Calculations on GaAlN₂ (No. 156) with PW91 yield a theoretical band gap Eg of 2.73 eV. Calculations on MgZnSSe (No. 156) (-1.5% biaxial strain in the (0001) plane) with GGA-PBE yield a lowest zone-centre optic mode frequency (negative when imaginary) of 61.38 1/cm. Calculations on ThPt₂ (No. 227) with r2SCAN meta-GGA yield an enthalpy of formation of -1.06 eV per atom. With GGA-PBE, we obtain for K₄CdP₂ (No. 166) a lowest zone-centre optic mode frequency (negative when imaginary) of 49.68 1/cm.